Computed values

## ordered AlAs0.875Sb0.125 (space group Cm), neutral Al self-interstitial, simulation box of 48 atoms
HSE06 hybrid DFT results
theoretical largest energy gap near the Fermi level: 1.145 eV
theoretical energy of the lowest unoccupied state relative to the highest occupied state: 0.000 eV

## Ga3Al2N2P3 (space group I-4m2), (100) surface plane, 7.2 Å slab
vdW-DF3-opt2 results
ionization potential: 5.02 eV

## Ta3Mn (space group P4/mmm), (110) surface, 8.8 Å film
HSE06 hybrid DFT results
theoretical bandgap energy: 0.00 eV

## PdCu2Sn4 (space group R-3m), (10-11) surface plane, 3.7 Å slab
r2SCAN meta-GGA results
work function Φ: 4.56 eV

## V4Ru4Ir5 (space group I4/m), (100) surface plane, 14.5 Å slab
HSE12s results
theoretical bandgap energy: 0.00 eV

## PdCuGa (space group I4mm), (100) surface plane, 7.7 Å slab
DFT-LDA results
remark: doubtful: it includes the strain energy of another functional's geometry
surface energy γ: 1.71 J m⁻²

## Zn3SnSi2O9 (space group C2)
PBEsol+D3 results
remark: doubtful
hole eff. mass (directional harmonic avg.): 1.991 m₀

## SrRh2SiGe (space group I4mm), neutral vacant Si site, simulation box of 25 atoms
r2SCAN meta-GGA results
density of electronic states g(E) within roughly 0.4 eV on either side of the Fermi level: 0.377 states/eV per atom